Computed values

DFT (r2SCAN) gives tetragonal Nb2CrB2 in P4/mbm a volume of 11.4 Å³/atom.
DFT (r2SCAN) gives hexagonal PbCdSe2 in P6_3mc a lattice constant a of 4.246 Å and a lattice constant c of 15.69 Å.
WC predicts that monoclinic Li2CoGeS4 in Pc has a calculated widest gap near the Fermi level of 0.453 eV and a calculated gap between filled and empty levels of 0.453 eV.
DFT (r2SCAN) predicts that a neutral Hf vacancy in tetragonal HfTaV2Ge2 in P4mm (24 atoms per supercell) has a density of states within about 0.4 eV of the Fermi level of 0.502 states/eV per atom.